Computed values

formula & space group & case & functional & remark & result \\
\hline
Cu2NiPd & R-3m & (11-20)-oriented surface, 3.9 Å slab & HSE06 & - & electronic density of states near the Fermi level (within about 0.2 eV) 0.286 states/eV per atom; spin polarization around the Fermi energy 12.27 %; largest single-site spin moment (m_max) 0.927 Bohr magnetons \\
Ni2PdTi3 & P4/mmm & - & PBEsol & - & electronic density of states near the Fermi level (within about 0.2 eV) 1.295 states/eV per atom; G_VRH 38.59 GPa; VRH-averaged elastic modulus E 107.6 GPa; elastic tensor component C11 193.5 GPa; elastic tensor component C12 136.8 GPa; elastic tensor component C13 171.1 GPa \\
CGaTi3 & P4/mbm & (100)-oriented surface, 5.8 Å slab & HSE06 & - & electronic density of states near the Fermi level (within about 0.2 eV) 0.354 states/eV per atom \\
AlBaPdSi2 & I-4m2 & (100)-oriented surface, 6.4 Å slab & HSE06 & - & electronic density of states near the Fermi level (within about 0.2 eV) 0.331 states/eV per atom \\
Mg3Sr4 & I4/mmm & (101)-oriented surface, 8.1 Å slab & HSE06 & - & electronic density of states near the Fermi level (within about 0.2 eV) 0.797 states/eV per atom \\
In2Sn & C2/m & (100) surface, 10.0 Å film & PBEsol & doubtful & electronic density of states near the Fermi level (within about 0.2 eV) 0.466 states/eV per atom \\
CoInTi2 & C2/m & (100)-oriented surface, 18.5 Å slab & HSEsol & - & electronic density of states near the Fermi level (within about 0.2 eV) 0.510 states/eV per atom \\
As2HfTi2Zr & I4mm & (100)-oriented surface, 5.6 Å slab & HISS & - & electronic density of states near the Fermi level (within about 0.2 eV) 0.686 states/eV per atom \\
AgMgSc4 & - & (101) surface slab, ~13 Å thick & vdW-DF-C09 & - & electronic density of states near the Fermi level (within about 0.2 eV) 1.718 states/eV per atom \\
PtRh4Ta5 & P4/mmm & (101)-oriented surface, 11.2 Å slab & PBEsol & - & electronic density of states near the Fermi level (within about 0.2 eV) 0.784 states/eV per atom \\
Pd5Se4 & P21/c & (001)-oriented surface, 10.8 Å slab & HSE06 & - & electronic density of states near the Fermi level (within about 0.2 eV) 0.284 states/eV per atom \\
CaCu6Y2 & P6/mmm & (10-10)-oriented surface, 18.8 Å slab & HSE06 & doubtful & electronic density of states near the Fermi level (within about 0.2 eV) 0.497 states/eV per atom \\
AuSn2 & C2/c & (001) surface, 10.7 Å film & vdW-DF2 & doubtful & electronic density of states near the Fermi level (within about 0.2 eV) 0.512 states/eV per atom \\
CaTl3 & Pm-3m & - & r2SCAN & - & electronic density of states near the Fermi level (within about 0.2 eV) 0.530 states/eV per atom; mean carrier speed at the Fermi energy 9.188 10⁵ m/s \\
F6HgKLi & P312 & - & mBEEF & - & electronic density of states near the Fermi level (within about 0.2 eV) 1.133 states/eV per atom \\
Ti6NO2 & P-31m & (11-20) surface, 10.2 Å film & HSE06 & - & electronic density of states near the Fermi level (within about 0.2 eV) 0.438 states/eV per atom \\
GaNiPtSc & P63mc & (11-20)-oriented surface, 10.4 Å slab & HSEsol & - & electronic density of states near the Fermi level (within about 0.2 eV) 0.439 states/eV per atom \\
Sr3Cu2In4 & C2/m & - & vdW-DF3-opt2 & - & electronic density of states near the Fermi level (within about 0.2 eV) 0.511 states/eV per atom \\
Ga5La4Y & P4/mmm & (110)-oriented surface, 5.2 Å slab & PBEsol & doubtful & electronic density of states near the Fermi level (within about 0.2 eV) 0.687 states/eV per atom \\
PtAl4Ge & P4/mmm & (101) surface, 6.9 Å film & MS1 & - & electronic density of states near the Fermi level (within about 0.2 eV) 0.226 states/eV per atom \\
Ta2Ti2Zn & Fmmm & (010)-oriented surface, 6.5 Å slab & HSE06 & - & electronic density of states near the Fermi level (within about 0.2 eV) 0.893 states/eV per atom \\
Au2BiCu2Sn3 & P3m1 & (11-20)-oriented surface, 10.7 Å slab & BEEF-vdW & - & electronic density of states near the Fermi level (within about 0.2 eV) 0.484 states/eV per atom \\
Mn2GaGe & I4mm & - & HSE03 & - & electronic density of states near the Fermi level (within about 0.2 eV) 0.431 states/eV per atom; spin polarization around the Fermi energy -41.30 %; largest single-site spin moment (m_max) 3.879 Bohr magnetons \\
ordered W0.5Mo0.5Si & P4mm & (110)-oriented surface, 8.9 Å slab & HSEsol & - & electronic density of states near the Fermi level (within about 0.2 eV) 0.336 states/eV per atom \\
Ag2CuSe4Sn & I-4 & (100)-oriented surface, 5.9 Å slab & GAM & - & electronic density of states near the Fermi level (within about 0.2 eV) 0.479 states/eV per atom \\
BiNiSn & - & (11-20) surface slab, about 8 Å thick, orientation given in the ordered crystal's axes, with indium in place of the outermost tin & HISS & - & electronic density of states near the Fermi level (within about 0.2 eV) 0.522 states/eV per atom \\
Pd7Ag2 & P-31m & - & r2SCAN & - & electronic density of states near the Fermi level (within about 0.2 eV) 1.270 states/eV per atom \\
CoSi2Ti2 & P4/mbm & (100)-oriented surface, 8.8 Å slab & HSEsol & - & electronic density of states near the Fermi level (within about 0.2 eV) 0.376 states/eV per atom \\
La3Pt4Ge2 & C2/m & (110) surface, 8.0 Å film & r²SCAN+SOC & - & electronic density of states near the Fermi level (within about 0.2 eV) 0.632 states/eV per atom \\
CaGa3Mg & I-4m2 & (100)-oriented surface, 6.3 Å slab & HSE06 & doubtful: the cells may differ in a second way, such as a distortion that only some of them made, so their differences needn't come from the stated change & electronic density of states near the Fermi level (within about 0.2 eV) 0.564 states/eV per atom \\
Pb2Pd & I4/mcm & - & r2SCAN & - & electronic density of states near the Fermi level (within about 0.2 eV) 0.482 states/eV per atom \\
Mg3Ni4Sc & P4/mmm & (110)-oriented surface, 10.9 Å slab & GAM & - & electronic density of states near the Fermi level (within about 0.2 eV) 0.552 states/eV per atom \\